CaSb₂O₄ (P4₂/mbc, No. 135) by r2SCAN → conduction-band effective mass 0.95 m0
cubic Laves phase ZrIr₂ by r2SCAN → intraband plasma frequency 4.95 eV, r.m.s. Fermi speed 4.28 ×10⁵ m/s, ρ_0λ product 8.74 ×10⁻¹⁶ Ω m²
Ba2CoGe2O7 (P-421m) by r2SCAN+U → valence-band separation E_v1 − E_v2 within the VBM spin channel 0.38 eV
CrPa(AsO₄)₂ (Cm, No. 8) by HSE06 → max abs(m) in Cr atomic spheres 3.29 μB, max abs(m) in Pa atomic spheres 0.80 μB